Simulation summary

| compound | space group | case | theory | remark | result |
|---|---|---|---|---|---|
| gas-phase reaction [InCl3]2 → 2 InCl3 | - | - | a collision-limit estimate on CCSD(T)//PBE0-D3(BJ) | not checked against measurements | maximum possible log10 k∞ at 200 °C, k∞ in s⁻¹ 4.5; maximum possible log10 k∞ at 300 °C, k∞ in s⁻¹ 7.0; maximum possible log10 k∞ at 400 °C, k∞ in s⁻¹ 8.7 |
| gas-phase dissociative electron attachment e⁻ + SeH(SiMe3) → Se(SiMe3)⁻ + H | - | - | CCSD(T)//ωB97X-D3(BJ) | not checked against measurements | 0 K thermochemical limit for the reaction 0.78 eV |
| breakup of surface-bound SiH2N(CH3)2 into an adsorbed SiHN(CH3)2 fragment and one hydrogen adatom on the scandium/silicon-terminated (010) face of ScSi (c the shortest axis, b the longest) | - | - | RPBE//rev-vdW-DF2 | the program warned about an electronic state | energy barrier for the surface reaction from the adsorbed initial state 0.45 eV |
| low-density amorphous InGaZnO4 (5.24 g/cm³) | - | O atom (neighbours Ga at 1.87 Å (which has 4 O), In at 2.04 Å (5 O), In at 2.11 Å (4 O); 2.51 Å from the defect) at an O vacancy holding one H (charge -1; as H on metal; the missing O was bonded to 1 Ga and 2 Zn; nearest metals Zn at 1.3 Å, Zn at 1.6 Å, Ga at 1.7 Å, In at 3.1 Å and Zn at 3.5 Å) | HSE06 ΔSCF on r2SCAN geometries | not checked against measurements; a learned potential made the glass; metals trap two of the electrons, and in HSE06 such forms are almost never as stable as charge +1; without the cell's charged background, about 0.2 eV higher per unit of positive charge | O 1s BE shift vs. mean O BE of the defect-free film -0.54 eV |
| chlorinated (-111) face of monoclinic-phase HfO2 with 2.3 singly coordinated and 6.9 bridging Cl ligands per nm² | - | HfCl4 adsorbed, 1.31 nm² cell, gas at 10 Pa | transition-state theory on rev-vdW-DF2//r2SCAN+rVV10 | not checked against measurements; includes the strain of a crowded layer | log10 θeq of the intact molecule at 250 °C, neglecting reactions -9.0 |
| SiO2 (amorphous, Si-CH3 coverage 4.1 nm⁻²) | - | Cl atom (bonded to Si of the surface) of reacted SiCl4 (split into Cl3Si (on O) and Cl (on Si)), coverage 0.69 per nm² | PBEsol ΔSCF on r2SCAN+rVV10 geometries | its lab check passed, but had no case like this; one small patch, and a learned potential made the glass; other products may be lower | Cl 2p3/2 core ionization energy (relative to the vacuum level of the surface with no adsorbate, calibrated using one experimental peak) 205.16 eV |
| one B atom on free-standing monolayer h-BN with a single B vacancy | - | - | RPBE-D3(0) on r2SCAN+rVV10 geometries | barely checked against measurements | energy required to remove the atom from its most stable site to the free-atom state 15.66 eV; energy relative to an adatom on the pristine sheet (at its deepest site) -15.09 eV |
| FeH(CO)3⁻ formation from gaseous FeH(CO)4 by electron-induced dipolar dissociation with loss of CO⁺ | - | - | B2GP-PLYP-D3(BJ)//ωB97X-D3(BJ) | not checked against measurements; the double hybrid and the other functionals disagree; a ground state's spin is unsure; spin-contaminated | 0 K thermochemical limit for the reaction 15.27 eV |
| HfZrO4 | Pc | Y on Zr's site, polar orthorhombic phase, Hf and Zr in alternate (001) planes, charge -1 | r²SCAN | - | atoms-in-molecules (AIM) charge of one oxygen atom 3.5 Å from the defect's center -1.33 e; atoms-in-molecules (AIM) charge of one zirconium atom 3.5 Å from the defect's center 2.67 e; atoms-in-molecules (AIM) charge of one oxygen atom 3.6 Å from the defect's center -1.32 e; atoms-in-molecules (AIM) charge of one hafnium atom 3.7 Å from the defect's center 2.64 e |
| HfSi(210) surface reaction CH3N* → CH3* + N* (Si-terminated slab, cell edges b < c < a) | - | - | rev-vdW-DF2 | not checked against measurements | reaction energy for separately adsorbed reactants and products 0.25 eV |
| bare ruthenium(0001) | - | bis(diethylamino)silane adsorbed on a full inhibitor layer of (dimethylamino)trimethylsilane (bound by SiMe3(NMe2) → SiC5H14N* + ½ H2; 1.9 per nm²), less one molecule per cell,, 1.57 nm² cell | r2SCAN+rVV10 | not checked against measurements; the inhibitors move aside, over an unknown barrier | adsorption energy for molecular (undissociated) adsorption, negative if favourable -3.85 eV |
| OH-terminated a-MoO3 (4.1 OH/nm²) as a model for molybdenum native oxide | - | reaction [C6H5N]H* + MoO2Cl2 → [C6H5N]MoO2Cl* + HCl at a full inhibitor layer of aniline (bound by aniline + OH* → C6H6N* + H2O; 2.7 per nm²), less one molecule per cell,, 1.46 nm² cell, gas at 10 Pa | transition-state theory on HSE06-D3(BJ)//r2SCAN+rVV10 | not checked against measurements; a structure isn't fully relaxed; from a constrained structure, not a true saddle; one patch of a glass that a learned potential made; with estimated vibrations | log10 of the forward rate constant from the adsorbed state (s⁻¹) at 400 °C 0.9 |
| C–C bond cleavage in star-shaped C4* to give CCC* + C* on the Al-terminated RuAl(100) surface | - | star-C4: three bare carbon atoms around a fourth | harmonic transition-state theory on optB88-vdW//rev-vdW-DF2 | the same calculation in rev-vdW-DF2 missed its lab check on barriers | log10(k1/s⁻¹), forward step, T = 200 °C 9.7; log10(k1/s⁻¹), forward step, T = 300 °C 10.4; log10(k1/s⁻¹), forward step, T = 400 °C 10.8; log₁₀(k_−1/s⁻¹), reverse step, per site with θ = 1 for each reacting adsorbate, T = 300 °C -2.9 |
| AlCu3 | Pmmn, orthorhombic | Cu on Al's site paired with one Al vacancy, with the a axis shorter than b | r2SCAN + transition-state theory with r2SCAN vibrations | this method missed its lab check on diffusion in compounds; its lowest form is Cu vacancy plus 2 × Cu on Al's site; a lower path may exist | log10 of the defect diffusion coefficient along the c axis in cm²/s at 300 °C -11.9 |
| amorphous WO3 with 4.1 OH/nm² (model of the native oxide on W) | - | HfCl4 adsorbed on a full inhibitor layer of bis(dimethylamino)dimethylsilane (bound by SiMe2(NMe2)2 + 2 H* → SiC4H13N* + C2H7N; 2.0 per nm²), less one molecule per cell,, 1.46 nm² cell | r2SCAN+rVV10 | one patch of a glass that a learned potential made | closest Cl···H contact, Cl of the molecule to H of an inhibitor 2.42 Å; shortest adsorbate–surface Hf–O distance (Hf of the adsorbate, O of the surface) 2.07 Å; z-position of the precursor Hf relative to the top heavy atom of the undisturbed layer -1.2 Å; total Bader charge of the adsorbed molecule -0.17 e |
| Ta | Im-3m, cubic | Co interstitial | r²SCAN | not checked against measurements | E_sol(Co) vs. bulk Co 2.56 eV |
| SiCl3OCH(CH3)2(ads) on TiSi2(021) (C49 structure, Si termination, a < c < b) | - | - | rev-vdW-DF2 | - | change in zero-point energy upon adsorption 0.01 eV; q_Bader(ads) -0.08 e; ΔΦ (after minus before adsorption) at one adsorbate per 1.36 nm² 0.12 eV; ω_max of the adsorbate (harmonic) 3022 cm^-1 |
| a-Si3N4 with an areal density of 4.3 per nm² for NH2 and 4.3 per nm² for NH | - | (cyclopentadienyl)tris(dimethylamido)hafnium adsorbed on a full inhibitor layer of trichloro(propyl)silane (bound by Si(nPr)Cl3 + H* → SiC3H7Cl2* + HCl; 2.6 per nm²), less one molecule per cell,, 1.16 nm² cell, gas at 10 Pa | transition-state theory on r2SCAN+rVV10 | not checked against measurements; one patch of a glass that a learned potential made; the slab has a lower form; with estimated vibrations | log10 θeq of the intact molecule at 250 °C, neglecting reactions -9.2 |
| aqueous cleavage of the Ga-O bond of [Ga(OH)3-OSi(OH)3]⁻ (a cluster model of a silicate of Ga) by F⁻ | - | 3 further explicit waters, etchant at 1 mol/L, a path on which the metal first binds the new group | B3LYP-D4/C-PCM | this method missed its lab check; continuum solvation is poor at so high a charge; the metal has fewer neighbors than in many solids, so may react far more easily than its film; the metal may hold too few waters; ωB97M-V's barriers on metals are below measured ones; forms with a further bridge, which can be much lower, were left out | ΔG at 25 °C from the lower to the upper of the two points defining the ωB97M-V barrier 50.6 kJ mol⁻¹ |
| am-Ga2O3 | - | Ga atom (with a share of the trapped electrons; neighbours O at 1.93, 1.93 and 1.94 Å; nearest metal Ga at 2.46 Å; 1.14 Å from the defect) at an O vacancy (charge 0; the missing O was bonded to 3 Ga; nearest metals Ga at 1.1 Å, Ga at 1.7 Å, Ga at 2.6 Å, Ga at 3.1 Å and Ga at 3.5 Å) | r²SCAN | not checked against measurements; a learned potential made the glass; with the core hole its sign may differ | Ga 1s binding energy shift without final-state effects, relative to the Ga average in the defect-free film 0.41 eV; Ga 1s binding energy shift without final-state effects, relative to the same atom in the absence of the defect 0.43 eV |
| Cl-terminated Si0.5Ge0.5(100)-(2×1) surface with one Cl per dimer atom | - | etch step (*Si)SiCl3 → *SiCl + SiCl2(g) (SiCl2 leaving; once the site has reacted with 2 HCl), 1.22 nm² cell | rev-vdW-DF2//r2SCAN+rVV10 | not checked against measurements; includes the strain of a crowded layer; one random arrangement of the alloy | E_rxn to the adsorbed product state 0.81 eV |
| RP-type layered perovskite Sr5Ti4O13 | - | (001) film at +1% biaxial strain, space group Cmc21, the ideal Ruddlesden-Popper cell's axes a ≤ b, single domain at 0 K and fixed strain | GGA-PBEsol | the same calculation in r2SCAN+rVV10 missed its lab check; functionals disagree on how polar it is; the cell is polar, so this may be a frozen ferroelectric's response; its symmetry isn't settled | min. principal dielectric constant (static) 44.6; intermediate principal static dielectric constant 136; static relative permittivity εr (maximum principal value) 212 |
| gas-phase dissociative ionization e⁻ + MeCN → CN + CH3⁺ + 2 e⁻ | - | parent molecule: acetonitrile | ωB97M-V//ωB97X-D3(BJ) | - | 0 K thermochemical limit for the reaction 15.27 eV |
| Si dangling bond (two Si and one O back bonds) near the interface of HfO2 on Si(001) with a SiO2 interlayer | - | 0.6 Å into the Si from interface 1, the upper (001) face of Si against SiO2, total charge +1, reaction: Si-H + H in a bond of the channel → bare Si + H2 | HISS + transition-state theory with a kT/h prefactor | one path at one site in one model; the reactants have a lower arrangement; the same calculation in HSE06 missed its lab check | decadic logarithm of the forward rate constant in 1/s, corrected for zero-point energy, at 125 °C 0.8; decadic logarithm of the forward rate constant in 1/s, corrected for zero-point energy, at 400 °C 6.0 |
| gas-phase dissociative ionization e⁻ + GaF3(SMe2) → GaF2(SMe2) + F⁺ + 2 e⁻ | - | - | r2SCAN-D4//ωB97X-D3(BJ) | not checked against measurements | 0 K thermochemical limit for the reaction 22.95 eV |
| O-site vacancy near the SiO2 (nitrided)/SiC (4H, polar faces) interface | - | 1.5 Å into the amorphous SiO2 from interface 2, the C face, (000-1), of 4H-SiC against nitrided SiO2, at a site bonded to 2 Si | HSE | one site in one model | integrated spin density in charge state 0 0.00 Bohr magnetons; shortest Si···Si separation across the vacancy, charge state 0 2.53 Å |
| clean W(110) vs. a-Si3N4, σ(NH2) = 4.3 nm⁻², σ(NH) = 4.3 nm⁻² | - | initial uptake of tetrakis(ethylmethylamido)hafnium after the inhibitor acetylacetone (enol) (100 Pa; a full layer wherever it stays), precursor at 10 Pa | transition-state theory on rev-vdW-DF2//r2SCAN+rVV10 (no better than guessing on published processes) | this method missed its lab check on sticking probabilities; first steps on ideal surfaces, not a film's selectivity; one patch of a glass that a learned potential made; the slab has a lower form; this approach missed its lab check on selectivity | log10 of the relative uptake rate on W(110) versus Si3N4 at 150 °C -24.3; log10 of the relative uptake rate on W(110) versus Si3N4 at 250 °C -20.1; log10 of the relative uptake rate on W(110) versus Si3N4 at 350 °C -17.2 |
| gaseous AuBr2⁺ | - | singlet, rearranged, cation of: gold dibromide | ωB97X-D3(BJ) | a ground state's spin is unsure; the ion may have a lower form | harmonic vibrational wavenumber (mode 1 of 3, in increasing order) 61 cm^-1; harmonic vibrational wavenumber (mode 2 of 3, in increasing order) 200 cm^-1; harmonic vibrational wavenumber (mode 3 of 3, in increasing order) 334 cm^-1 |
| gaseous In(NH2NH)Cl2 | - | - | ωB97X-D3(BJ) | - | μ 4.09 D |
| Si32P4O74 model of phosphosilicate glass with one phosphorus atom per eight silicon atoms | - | reaction P=O + HF → P(F)-OH of one molecule with one P=O bond, at one 1.45 Å bond picked as typical, with the attacked P bonded to O at 1.45, O at 1.55, O at 1.55 and O at 1.59 Å, and the double bond's O to 1 P | PBE0-D3(BJ) on r2SCAN+rVV10 geometries | not checked against measurements; the glass is a bond-switching model | E(pre-reaction complex) − E(empty glass) − E(free molecule) -0.63 eV |
| zinc-blende BN | - | B-site Cr, charge +1, 2 unpaired electrons, no free-carrier scattering, 1e20 defects/cm³ | HSE06 (partly with r2SCAN force constants) + T-matrix and Boltzmann transport | the same calculation in r2SCAN missed its lab check on dopants that give free carriers; leaves out scattering by the defect's spin or reorientation; from a small supercell, whose images affect the defect strongly | κL (300 K, defect mass perturbation only) 417 W m-1 K-1 |
| perovskite SrTiO3 with 2 substitutional Nb_Ti and 1 V_Sr in 8 formula units | - | lowest arrangement found, stress-free, space group P2, pseudocubic axes a ≤ b ≤ c, single domain at 0 K and fixed strain | r2SCAN+rVV10 with PBEsol's Born charges and ε∞ | this method missed its lab check; the cell is polar, so this may be a frozen ferroelectric's response; omits the quantum motion that keeps real SrTiO3 non-polar | b-axis relative permittivity between −1 and +1 MV/cm 205; change in polarization along b on applying 1 MV/cm 18.06 μC/cm²; Wst (1 MV/cm, E ∥ b) 7.38 J/cm³ |